Calculated properties

| formula | space group | case | functional | density of states within about 0.4 eV of the Fermi level [states/eV per atom] |
|---|---|---|---|---|
| IrPtNi2Al4 | Cm | Cu substitutional on Ni (next to 8 Al, 4 Ir, 1 Ni and 1 Pt), sublattice concentration 1/8 | r²SCAN+rVV10 | 0.394 |